Calculated properties

HSE06 on r2SCAN geometries predicts that a Zn atom (bonded to 4 O; 3.23 Å from the defect) at an O vacancy holding one H (charge -1; as H on metal; the missing O was bonded to 2 In and 1 Zn; nearest metals Zn at 1.7 Å, In at 1.7 Å, In at 2.3 Å, Zn at 3.2 Å and In at 3.3 Å) in low-density amorphous structure of InGaZnO4 at 5.53 grams per cubic centimetre (remark: such values missed their lab check; a learned potential made the glass; metals trap two of the electrons, and in HSE06 such forms are almost never as stable as charge +1) has a C_Q (e²qQ/h) of ⁶⁷Zn of -15.1 MHz.